DFT results

* ZrSSe [P21/m], +0.75% biaxial strain in the (100) plane: r2SCAN+D3(BJ) energy difference ΔE with respect to the unstrained lattice 1.261 meV atom⁻¹, average in-plane normal stress (+ tensile, − compressive) 1.096 GPa